Within DFT (r2SCAN), Ca3Mn3N5 in P-1 is found to have an elastic stiffness constant C45 of 2.9 GPa, an elastic stiffness constant C46 of -10.6 GPa and an elastic stiffness constant C56 of -5.7 GPa. Within r2SCAN+U, Rb₃Cu₂HgF₉ in C2 is found to have a theoretical Eg of 2.39 eV. Li₁₂Mn₂O₉ in P1 was studied in hybrid DFT (HSE06), where its largest unsigned sphere-projected magnetic moment among manganese sites equals 3.12 μB. Within r2SCAN+rVV10, Cs2Ag2SnS4 in P42/mcm is found to have a 5p orbital population per Sn atom (occupied states) of 2.1, a 3p orbital population per S atom (occupied states) of 4.9 and a centre of gravity of the occupied S 3p states with respect to the top of the valence band of -2.29 eV. MnSn₂S₃ in Pnma was studied in r2SCAN+rVV10, where its NN Mn–S separation equals 2.38 angstrom and its NN Sn–S separation equals 2.65 angstrom. Within DFT (r2SCAN), SrLaCuOsO₆ in P1 is found to have an energy offset ΔE to the next same-spin valence band of 0.08 eV. Within r2SCAN+rVV10, C₈H₁₂ClN₃O₃S in P2₁ is found to have an effective mass of electrons of 8.70 m_0. Within hybrid DFT (HSE06), BaFeSi₄O₁₀ in P4/nmm is found to have a theoretical Eg of 4.06 eV.